Simulation summary

formula, system, theory, remark, result
a free-standing (111) film of 5 cation layers cut from polar orthorhombic (Pca21) Hf0.5Zr0.5O2, "polar axis c, Hf and Zr in alternate planes, with 3 H2O taken up on each face and 1 × (H⁺ taken off on the positive face and H⁺ added on the negative face) per 45 Å² cell", r2SCAN+rVV10, not checked against measurements, "mean metal–OH distance for OH bonded to 2 metal atoms at the negative polar face 2.19 Å; mean atoms-in-molecules (AIM) charge of OH shared by 2 cations on the negatively poled face -0.70 e; avg. H2O–cation bond length (H2O bound to 1 cation, negative polar face) 2.35 Å; average Bader charge of H2O coordinated to 1 cation on the negatively polarized surface 0.01 e"
Pca2_1 HfO2 (100) slab in vacuum (2 cation layers), "polarization along c, H2O adsorbed on both sides, 2 per side per 25 Å² surface cell", r2SCAN+rVV10, not checked against measurements, "avg. M–OH bond length (surface OH, bound to 2 cations) 2.19 Å; avg. OH Bader charge (at the surface, bound to 2 cations) -0.70 e; average bond length of surface H2O bonded to 1 metal atom 2.30 Å; mean Bader charge qB of surface H2O ligands bound to 1 metal centre 0.02 e"